Simulation summary

CaIrGaSi (space group R3m), on the lattice of CaIrGaAl | DFT-r2SCAN | ρ0λ within the basal plane 12.25 10⁻¹⁶ Ω m² | c-axis resistivity scaling figure of merit (ρ0λ) 18.08 10⁻¹⁶ Ω m²
NiSi2 (nickel disilicide) (space group Fm-3m), (111) biaxial strain, ε = +1.2% | r²SCAN+rVV10 | ρ0λ within the basal plane 13.45 10⁻¹⁶ Ω m² | c-axis resistivity scaling figure of merit (ρ0λ) 14.58 10⁻¹⁶ Ω m² | total energy per atom referenced to zero strain 3.894 meV atom⁻¹ | mean in-plane normal stress in the tension-positive convention 3.783 GPa
Nb (space group Im-3m), -1.5% uniaxial strain along [001] | vdW-DF2 | ρ0λ within the basal plane 4.144 10⁻¹⁶ Ω m² | c-axis resistivity scaling figure of merit (ρ0λ) 4.079 10⁻¹⁶ Ω m² | total energy per atom referenced to zero strain 1.904 meV atom⁻¹ | uniaxial normal stress (compression negative) -1.764 GPa
Y3PdCu2 (space group P4/mmm) | DFT-PBEsol | ρ0λ within the basal plane 9.921 10⁻¹⁶ Ω m² | c-axis resistivity scaling figure of merit (ρ0λ) 14.12 10⁻¹⁶ Ω m² | νH 0.315 | polycrystalline P-wave velocity 4.401 km/s | shear sound speed (polycrystalline) 2.287 km/s | Debye temperature (elastic) 279.1 K
ordered Sr0.5Ca1.5Zn (space group P4mm) | DFT-PBEsol | ρ0λ within the basal plane 16.90 10⁻¹⁶ Ω m² | c-axis resistivity scaling figure of merit (ρ0λ) 19.94 10⁻¹⁶ Ω m² | νH 0.234 | polycrystalline P-wave velocity 3.871 km/s | shear sound speed (polycrystalline) 2.283 km/s | Debye temperature (elastic) 241.1 K
CaLaAuCu (space group P3m1), lattice parameters set to CaLaIrCu values | DFT-r2SCAN | ρ0λ within the basal plane 13.97 10⁻¹⁶ Ω m² | c-axis resistivity scaling figure of merit (ρ0λ) 18.03 10⁻¹⁶ Ω m²
Hf2ZrAgN (space group P4/mmm) | DFT-PBEsol | ρ0λ within the basal plane 14.84 10⁻¹⁶ Ω m² | c-axis resistivity scaling figure of merit (ρ0λ) 13.40 10⁻¹⁶ Ω m² | νH 0.271 | polycrystalline P-wave velocity 5.086 km/s | shear sound speed (polycrystalline) 2.851 km/s | Debye temperature (elastic) 367.7 K
BaRhAu2 (space group R-3m) | DFT-r2SCAN | ρ0λ within the basal plane 11.47 10⁻¹⁶ Ω m² | c-axis resistivity scaling figure of merit (ρ0λ) 58.95 10⁻¹⁶ Ω m²
V2Cu3Zn (space group P4/mmm) | DFT-PBEsol | ρ0λ within the basal plane 5.474 10⁻¹⁶ Ω m² | c-axis resistivity scaling figure of merit (ρ0λ) 13.91 10⁻¹⁶ Ω m² | νH 0.349 | polycrystalline P-wave velocity 5.483 km/s | shear sound speed (polycrystalline) 2.639 km/s | Debye temperature (elastic) 384.2 K
ordered W0.5Mo0.5Pt (space group I4/mmm), lattice parameters set to WMoRh2 values | DFT-r2SCAN | ρ0λ within the basal plane 9.835 10⁻¹⁶ Ω m² | c-axis resistivity scaling figure of merit (ρ0λ) 7.982 10⁻¹⁶ Ω m²
TaWMo4 (space group P-3m1) | DFT-PBEsol | ρ0λ within the basal plane 8.025 10⁻¹⁶ Ω m² | c-axis resistivity scaling figure of merit (ρ0λ) 7.068 10⁻¹⁶ Ω m² | νH 0.303 | polycrystalline P-wave velocity 5.800 km/s | shear sound speed (polycrystalline) 3.082 km/s | Debye temperature (elastic) 409.4 K
CaAgZn2 (space group R3m) | DFT-r2SCAN | ρ0λ within the basal plane 8.959 10⁻¹⁶ Ω m² | c-axis resistivity scaling figure of merit (ρ0λ) 18.27 10⁻¹⁶ Ω m²
ZnRh3 (space group I4/mmm) | DFT-r2SCAN | ρ0λ within the basal plane 10.22 10⁻¹⁶ Ω m² | c-axis resistivity scaling figure of merit (ρ0λ) 14.09 10⁻¹⁶ Ω m²
TaIrAl (space group I4mm) | r²SCAN+D3(BJ) | ρ0λ within the basal plane 12.07 10⁻¹⁶ Ω m² | c-axis resistivity scaling figure of merit (ρ0λ) 9.999 10⁻¹⁶ Ω m²
LaCuAgGe2 (space group I-4m2) | DFT-PBEsol | ρ0λ within the basal plane 19.14 10⁻¹⁶ Ω m² | c-axis resistivity scaling figure of merit (ρ0λ) 16.25 10⁻¹⁶ Ω m² | νH 0.271 | polycrystalline P-wave velocity 4.637 km/s | shear sound speed (polycrystalline) 2.601 km/s | Debye temperature (elastic) 323.1 K
NbRuRhAl (space group P4mm) | DFT-r2SCAN | ρ0λ within the basal plane 10.39 10⁻¹⁶ Ω m² | c-axis resistivity scaling figure of merit (ρ0λ) 12.28 10⁻¹⁶ Ω m²
CaLa2Mg (space group P4/mmm) | DFT-r2SCAN | ρ0λ within the basal plane 30.52 10⁻¹⁶ Ω m² | c-axis resistivity scaling figure of merit (ρ0λ) 28.91 10⁻¹⁶ Ω m²
Ca2PdIn (space group P4/mmm) | DFT-PBEsol | ρ0λ within the basal plane 13.52 10⁻¹⁶ Ω m² | c-axis resistivity scaling figure of merit (ρ0λ) 10.02 10⁻¹⁶ Ω m² | νH 0.309 | polycrystalline P-wave velocity 3.816 km/s | shear sound speed (polycrystalline) 2.006 km/s | Debye temperature (elastic) 231.6 K
Ba2MgCu (space group R3m), lattice parameters set to Ba2MgPd values | DFT-PBEsol | ρ0λ within the basal plane 18.41 10⁻¹⁶ Ω m² | c-axis resistivity scaling figure of merit (ρ0λ) 31.54 10⁻¹⁶ Ω m²
PdIn (space group P63/mmc) | DFT-PBEsol | ρ0λ within the basal plane 8.689 10⁻¹⁶ Ω m² | c-axis resistivity scaling figure of merit (ρ0λ) 18.96 10⁻¹⁶ Ω m²
Ta3Nb2Rh (space group P4/mmm) | DFT-PBEsol | ρ0λ within the basal plane 7.236 10⁻¹⁶ Ω m² | c-axis resistivity scaling figure of merit (ρ0λ) 14.38 10⁻¹⁶ Ω m² | νH 0.378 | polycrystalline P-wave velocity 4.633 km/s | shear sound speed (polycrystalline) 2.053 km/s | Debye temperature (elastic) 268.8 K
Ta2Mo3Ni (space group R-3m) | DFT-PBEsol | ρ0λ within the basal plane 9.012 10⁻¹⁶ Ω m² | c-axis resistivity scaling figure of merit (ρ0λ) 10.45 10⁻¹⁶ Ω m² | νH 0.358 | polycrystalline P-wave velocity 5.252 km/s | shear sound speed (polycrystalline) 2.470 km/s | Debye temperature (elastic) 331.6 K
fcc platinum, +3% uniaxial deformation along [111] | WC | ρ0λ within the basal plane 3.458 10⁻¹⁶ Ω m² | c-axis resistivity scaling figure of merit (ρ0λ) 4.002 10⁻¹⁶ Ω m²
SrCu2Ga (space group R-3m) | DFT-r2SCAN | ρ0λ within the basal plane 9.245 10⁻¹⁶ Ω m² | c-axis resistivity scaling figure of merit (ρ0λ) 49.25 10⁻¹⁶ Ω m²
LaRhGe (space group I41md) | DFT-PBEsol | ρ0λ within the basal plane 24.32 10⁻¹⁶ Ω m² | c-axis resistivity scaling figure of merit (ρ0λ) 33.57 10⁻¹⁶ Ω m² | νH 0.418 | polycrystalline P-wave velocity 4.053 km/s | shear sound speed (polycrystalline) 1.518 km/s | Debye temperature (elastic) 183.1 K
La2ZnNiSb2 (space group P-6m2) | DFT-PBEsol | ρ0λ within the basal plane 14.34 10⁻¹⁶ Ω m² | c-axis resistivity scaling figure of merit (ρ0λ) 79.34 10⁻¹⁶ Ω m² | νH 0.293 | polycrystalline P-wave velocity 4.170 km/s | shear sound speed (polycrystalline) 2.257 km/s | Debye temperature (elastic) 259.9 K
Hf2VAu (space group P4/mmm), lattice parameters set to Ti2VAu values | DFT-PBEsol | ρ0λ within the basal plane 7.467 10⁻¹⁶ Ω m² | c-axis resistivity scaling figure of merit (ρ0λ) 8.960 10⁻¹⁶ Ω m²
CaLaIrCu (space group P3m1) | DFT-r2SCAN | ρ0λ within the basal plane 35.97 10⁻¹⁶ Ω m² | c-axis resistivity scaling figure of merit (ρ0λ) 9.385 10⁻¹⁶ Ω m²
osbornite (titanium nitride), (001) biaxial strain, ε = +1% | DFT-r2SCAN | ρ0λ within the basal plane 6.142 10⁻¹⁶ Ω m² | c-axis resistivity scaling figure of merit (ρ0λ) 6.008 10⁻¹⁶ Ω m² | total energy per atom referenced to zero strain 4.109 meV atom⁻¹ | mean in-plane normal stress in the tension-positive convention 6.652 GPa
CuPt2Zn (space group I-4m2) | DFT-r2SCAN | ρ0λ within the basal plane 10.95 10⁻¹⁶ Ω m² | c-axis resistivity scaling figure of merit (ρ0λ) 8.048 10⁻¹⁶ Ω m²
β-tin | DFT-r2SCAN | ρ0λ within the basal plane 8.360 10⁻¹⁶ Ω m² | c-axis resistivity scaling figure of merit (ρ0λ) 9.510 10⁻¹⁶ Ω m²
RuPt2 (space group I4/mmm) | DFT-PBEsol | ρ0λ within the basal plane 4.093 10⁻¹⁶ Ω m² | c-axis resistivity scaling figure of merit (ρ0λ) 6.182 10⁻¹⁶ Ω m²